Q: What does harmonic transition-state theory on r²SCAN+rVV10//rev-vdW-DF2 give for CCHC* dissociation into CHC* and C* on Rh(111) with 6.0 preadsorbed N atoms per nm² (simulation cell of 1.01 nm² in the surface plane) (remark: the same calculation in rev-vdW-DF2 missed its lab check on clean surfaces' barriers; the layer has a lower arrangement that the search missed; the slab's lower magnetic state isn't used)?
A: The log10 of the forward rate constant in s⁻¹ at 200 °C is -2.7, the log10 of the forward rate constant in s⁻¹ at 300 °C is 0.2, the log10 of the forward rate constant in s⁻¹ at 400 °C is 2.2 and the log10 of the reverse rate constant in s⁻¹ at 300 °C, per site at unit coverages is 4.7.